DFT results

Zn7Fe in Fm-3m, #225 by MS1 → net spin moment 0.3 Bohr magnetons per atom
FeCo4Pt in P6/mmm by r2SCAN+rVV10 → net spin moment 1.8 Bohr magnetons per atom
ErSeI in Pmmn, +0.5% biaxial strain in the (001) plane by rVV10+SOC (remark: not the ground state) → net spin moment 0.9 Bohr magnetons per atom
Co5Zr in P6/mmm, #191 by HSEsol → net spin moment 1.3 Bohr magnetons per atom
InFeMn in Pnma, #62 by N12 → net spin moment 1.7 Bohr magnetons per atom
AlCr2Ta2C3 in P6_3/mmc, #194, +1% biaxial strain parallel to (0001), zero out-of-plane strain by MGGAC → net spin moment 0.4 Bohr magnetons per atom
NiCo3Pt in R3m, #160, uniaxial [010] strain of +1.5% by r2SCAN → net spin moment 1.3 Bohr magnetons per atom
LiLu2OsO6 in P21/c, on the lattice of LiLa2OsO6 by HSE06 → net spin moment 0.3 Bohr magnetons per atom
LiAu6Mn in C2/m, #12, at the lattice parameters of MnAu6Zn by r2SCAN → net spin moment 0.6 Bohr magnetons per atom
MnI3 (manganese(III) iodide) in P6_3/mcm, #193, up-down-up-down spin configuration by rev-vdW-DF2+SOC → net spin moment 0.0 Bohr magnetons per atom
Cu2Fe in Fmmm, #69 by GAM (remark: not the ground state) → net spin moment 0.0 Bohr magnetons per atom
PdFe7 in I4/mmm, #139 by r2SCAN → net spin moment 2.5 Bohr magnetons per atom
AuCoMn2Sb2 in P-4m2, #115 by PBEsol+SOC → net spin moment 1.3 Bohr magnetons per atom
Al4NiCoAg2 in P4mm, #99 by LAK → net spin moment 0.1 Bohr magnetons per atom
Li4MnVP3O12 in P1 by PBEsol → net spin moment 0.3 Bohr magnetons per atom
CsUF6 (caesium hexafluorouranate(V)) in R-3, #148 by HSE06 → net spin moment 0.1 Bohr magnetons per atom